{"formula": "BaYAgS2Se", "sg": "No. 63", "case": "point defect Sb_Se, substitution level 1/6", "xc": "r²SCAN+D3(BJ)", "ΔE_sub [eV]": 3.18}
{"formula": "Pd5Sn7", "sg": "No. 107", "case": "point defect In_Sn (site 2 of 3), substitution level 1/21", "xc": "MS1", "mean density of states in a window of roughly ±0.4 eV centred on EF [states/eV per atom]": 0.344}
{"formula": "ZrNbSn2Te7Se", "sg": "Pm", "xc": "r²SCAN+D3(BJ)", "average nearest-neighbor distance around Te (CN = 3) [Å]": 2.915, "average nearest-neighbor distance around Se (CN = 3) [Å]": 2.776}
{"formula": "LiCaGaN2 (010)", "sg": "No. 14", "case": "6.9 Å thick", "xc": "HSE06", "ionization energy [eV]": 4.50}
{"formula": "L12 TiRh3", "case": "point defect Sc_Ti, substitution level 1/8", "xc": "HSE06", "ΔE_sub [eV]": 0.24}
{"formula": "HgZn4S4Se", "sg": "No. 44", "xc": "PET-OMat-S (machine-learned potential)", "incompressibility [GPa]": 61}
{"formula": "Co5Pt2Ni", "sg": "R3m", "case": "Cu substituting for Co (site 3 of 5), 20% Cu", "xc": "AM05", "mean density of states in a window of roughly ±0.4 eV centred on EF [states/eV per atom]": 1.163, "spin polarisation of the electronic states near the Fermi level [%]": -61.85, "total spin moment per cell [Bohr magnetons]": 8.034, "largest atomic spin magnetic moment [Bohr magnetons]": 1.810}
{"formula": "MgY2Cu2", "sg": "No. 127", "case": "point defect V_Mg×, 30 atoms per supercell", "xc": "LDA", "mean density of states in a window of roughly ±0.4 eV centred on EF [states/eV per atom]": 0.861}
{"formula": "WMo3Ru4 (11-20)", "sg": "No. 187", "case": "4.1 Å thick", "xc": "r²SCAN", "workfunction [eV]": 4.02}
{"formula": "CsMnBiCl6 (11-20)", "sg": "No. 149", "case": "10.2 Å thick", "xc": "AM05", "largest atomic spin magnetic moment [Bohr magnetons]": 4.492}
{"formula": "VAu3", "sg": "No. 59", "case": "point defect Nb_V, substitution level 1/8", "xc": "PET-OMat-S (machine-learned potential)", "ΔE_sub [eV]": -0.24}
{"formula": "Hf4CN2", "sg": "No. 119", "case": "point defect B_N (site 1 of 2), substitution level 1/10", "xc": "MACE-MPA-0 (machine-learned potential)", "ΔE_sub [eV]": 2.66}
{"formula": "Mg3ZnO4 (010)", "sg": "No. 8", "case": "8.2 Å thick", "xc": "HISS", "remark": "doubtful: it includes the strain energy of another functional's geometry", "surface energy σ [J m⁻²]": 1.42}
{"formula": "WTi2C2Si", "sg": "P63/mmc", "case": "Sn substituting for Si, 1 in 8", "xc": "PBEsol", "ΔE_sub [eV]": 0.55}
{"formula": "MgZr2Al", "sg": "No. 123", "xc": "v2-sregTM", "mean density of states in a window of roughly ±0.4 eV centred on EF [states/eV per atom]": 0.768}
{"formula": "InAl4PSb4 (100)", "sg": "No. 82", "case": "14.4 Å thick", "xc": "PBEsol", "surface energy σ [J m⁻²]": 0.90}
{"formula": "CaZnGe (10-10)", "sg": "No. 189", "case": "11.9 Å thick", "xc": "HISS", "remark": "doubtful: it includes the strain energy of another functional's geometry", "surface energy σ [J m⁻²]": 1.12}
{"formula": "Co2PdNi2", "case": "(10-11)-oriented film, ca. 9 Å thick, in the ordered crystal's own setting, outermost Pd sites occupied by Ru", "xc": "PBEsol", "workfunction [eV]": 4.87}
{"formula": "Pb6Sn2Se7Te", "sg": "No. 6", "xc": "r²SCAN", "calculated largest Eg near the Fermi energy [eV]": 0.561, "calculated ε(lowest unoccupied) − ε(highest occupied) [eV]": 0.561}
{"formula": "PtNi2B", "sg": "Cmcm", "xc": "r²SCAN", "mean density of states in a window of roughly ±0.4 eV centred on EF [states/eV per atom]": 0.663}
{"formula": "NiPbF6", "sg": "R-3", "case": "(10-10) surface, 6.0 Å film", "xc": "r²SCAN", "largest atomic spin magnetic moment [Bohr magnetons]": 1.745}
{"formula": "YRhZn3Cd", "sg": "No. 160", "xc": "HSE06", "calculated E_gap [eV]": 0.36}
{"formula": "LaPtAl", "sg": "Pnma", "case": "(001) surface, 7.8 Å film", "xc": "r²SCAN", "remark": "doubtful: it includes the strain energy of another functional's geometry", "surface energy σ [J m⁻²]": 1.26}
{"formula": "Nb2CrRu", "sg": "No. 123", "xc": "HSE06", "remark": "doubtful: it includes the strain energy of another functional's geometry", "enthalpy of formation [eV/atom]": -0.11}